First-principles data

P-3m1 La2O3(01-11) on Fm-3m LaN(100) was studied in r²SCAN+rVV10, where its work per unit area to separate the interface into two free surfaces equals 0.94 J/m^2, its minimum distance across the interface d_min equals 2.42 Å and its potential step due to the interface dipole equals -0.15 eV.